formula  case  theory  r$_{min}$(K–Zn), charge state q = +1 [Å]
ZnSe  K$_{\mathrm{i}}$  DD-RSH-CAM  2.73